DFT results

formula  case  method  remark  activation energy from the adsorbed state [eV]  relative energy of the TS (separated reactants = 0) [eV]  reverse barrier from the adsorbed products [eV]
α-cristobalite SiO2(101) with 4.9 single silanols per nm²  reaction O-BMe2* + NH3 → O-BMe(NH2)* + CH4 (co-reactant's ligand exchange; following O-H* + BMe3 → O-BMe2* + CH4; the grafted B is bonded to one O of the surface), 1.63 nm² cell  r2SCAN+rVV10  this method missed its lab check on barriers  1.56  0.58  2.04